DFT results

Bi impurity at the Σ9 (221)[1-10] symmetric tilt grain boundary in face-centered cubic Al, 0.96 nm² per solute atom / RPBE (remark: the same calculation in r2SCAN missed its lab check) / solute segregation energy to the lowest-energy site from a substitutional site in bulk Al (negative if bound) -0.72 eV